Within HSE06, the Hf2Ru3Sb2(01-15) surface in R3m (terminated by Hf over Ru and Sb, from the bulk band edges) is found to have a VBM depth below vacuum of 3.47 eV.
Migration of the H interstitial in hafnium oxide in P21/c (monoclinic, q = -1) was studied in HSE06 (remark: The r2SCAN search in the smaller supercell gave a path whose top lies 0.5 eV above this path's highest saddle in that same cell), where its migration barrier in the (1 0 0) plane equals 1.63 eV.
the Ba3NiAu(20-1) surface in C2/m (terminated by Ba over Ba, Ba and Ni) was studied in r²SCAN+rVV10, where its Δz of surface Ba (positive away from the slab center) equals -0.06 Å.
Within r2SCAN, the PdAu4In2(010) surface in Cmmm (terminated by PdIn2 over 4 Au) is found to have an electron work function of 4.22 eV.
Within r²SCAN with HSE06 band edges, Cl on S's site in LaAg3P2S8 in C2/c (site 8f at 0.14 0.25 0.31) (remark: further charges may be stable) is found to have a charge-state transition level (-/+) referenced to the VBM of 1.49 eV and a charge-state transition level (-/+) under the CBM of 1.55 eV.
Within r²SCAN with HSE06 band edges, an Er vacancy in tetragonal erbium phosphate (at the chemical potential limit most favorable to the defect) is found to have an energy of defect formation with the Fermi level at the gap centre of -0.47 eV.
A neutral Nb vacancy in Li8TaNb7O24 in R3 (Nb-rich growth, Wyckoff site 9b at x = 0.17, y = 0.83, z = 0.11) was studied in r2SCAN, where its E_form equals 13.80 eV.
MgAlC in R-3m was studied in r²SCAN+rVV10, where its energy cost of exfoliation per unit area (ΔE_exf) equals 161.4 meV/Å², its per-atom exfoliation energy equals 262 meV/atom, its exfoliation energy for a more favorable stacking order equals 172.2 meV/Å², its single-layer electronic density of states at the Fermi energy equals 0.58 per eV per atom and its Φ_monolayer equals 4.62 eV.
Within r2SCAN, the Ga-Na pair (Ga_Sn–Na_Sn) in alpha-tin monoxide in P4/nmm is found to have a metastable charge-state transition level (-/0) referenced to the VBM of 0.19 eV and a metastable charge-state transition level (2-/-) referenced to the VBM of 0.19 eV.
Within r2SCAN, the CaFe2O4-type BaLa2O4(001) surface (terminated by O over O and Ba) is found to have a calculated surface electronic gap of 3.26 eV.
Antisite Te on the Cd sublattice in ordered Cd0.5Zn0.5Te in I-42d was studied in HSE06, where its charge-state transition level (+/2+) referenced to the VBM equals 0.12 eV, its charge-state transition level (+/2+) under the CBM equals 1.76 eV, its charge-state transition level (0/+) referenced to the VBM equals 0.43 eV, its charge-state transition level (0/+) under the CBM equals 1.45 eV, its charge-state transition level (-/0) referenced to the VBM equals 1.49 eV and its charge-state transition level (-/0) under the CBM equals 0.39 eV.
Within HSE06, the sodium aluminum hexahydride(010) surface in P21/c (terminated by H over H, from the bulk band edges) is found to have a conduction band minimum below the vacuum level of 1.69 eV.
Within HSE06, the (001) surface of K2NaCo(CN)6 in P21/c (ending in N over K and C, from the bulk band edges) is found to have a VBM depth below vacuum of 8.23 eV.
Within r2SCAN, the B-Ga pair (B_Ga–Ga_As) in zinc-blende gallium arsenide in F-43m (remark: B_Ga–Ga_As(-2) can rearrange into a lower defect; B_Ga–Ga_As can rearrange into a lower defect) is found to have a charge-state transition level (2-/-) referenced to the VBM of 0.58 eV.
A neutral vanadium vacancy in BaNb2V2O11 in R-3m (V-rich conditions) was studied in r2SCAN, where its E_form equals 12.52 eV.
Within r²SCAN with HSE06 band edges, a Be vacancy in Be2Ge2As3P in C2 is found to have an unpaired electron count at charge +2 of 0.00, an unpaired electron count at charge +1 of 1, an unpaired electron count at charge 0 of 0.00, an unpaired electron count at charge -1 of 1 and an unpaired electron count at charge -2 of 0.00.
S on Sn's site in ZrSnS3 in Pnma was studied in r²SCAN+rVV10 with HSE06 band edges (remark: further charges may be stable), where its charge-state transition level (0/2+) referenced to the VBM equals 0.34 eV and its charge-state transition level (0/2+) under the CBM equals 1.18 eV.
Within HSE06, the TlAgSe(100) surface in Pnma (terminated by a half layer of Tl over AgSe, AgSe and 2 Tl, from the bulk band edges) is found to have a VBM depth below vacuum of 4.31 eV.
Within r2SCAN, the magnesium boron nitride(100) surface in P4/mmm (terminated by a half layer of Mg2N over MgBN2) is found to have a Δz of surface Mg (positive away from the slab center) of -0.26 Å and a Δz of surface N (positive away from the slab center) of -0.18 Å.
F on S's site in MgIn2S4 in Fd-3m (in the growth that favours it most) was studied in r²SCAN with HSE06 band edges (remark: further charges may be stable), where its energy of defect formation with the Fermi level at the gap centre equals 0.76 eV.
Within r2SCAN, the Ba2SrRhO6(100) surface in C2/m (terminated by 2 O over SrRh and, on the other side, terminated by O over 2 Ba) is found to have an average surface energy of 0.85 J/m2 and a mean tensile surface stress averaged over in-plane directions of 0.8 N/m.
Within r²SCAN with HSE06 band edges, a N-for-S substitution in AgZn2InS4 in I-42m is found to have a no-phonon line energy for electron trapping by the defect in charge state 0 of 1.53 eV, a d_FC (electron capture, initial charge state 0) of 0.19 eV, an average phonon energy ⟨ħω⟩ for electron trapping at a defect of charge 0 of 32 meV, a Huang–Rhys factor (lower bound) for electron capture in the 0 charge state of 6.1, a classical electron capture barrier for charge state 0 of 2.30 eV and a peak photon energy emitted if electron capture by the 0 charge state is radiative of 1.34 eV.
A La-for-Ba substitution in mazorite (barium phosphate) (3a site at (0, 0, 0)) was studied in r²SCAN with HSE06 band edges, where its ZPL position for hole capture by a center of charge -3 equals 5.63 eV, its relaxation energy E_rel (hole capture, initial charge -3) equals 1.22 eV, its average phonon energy for hole capture in charge state -3 equals 57 meV, its lower bound on the HR factor for hole capture at charge -3 equals 21.6, its classical energy barrier for hole capture by multiphonon emission at charge -3 equals 3.97 eV and its PL band maximum ħω_max for radiative capture of a VBM hole in charge state -3 equals 4.41 eV.
Within r²SCAN+rVV10, Ge4SiS6 in Cc is found to have a d_NN(Si–S) of 2.11 Å and a d_NN(Ge–S) of 2.27 Å.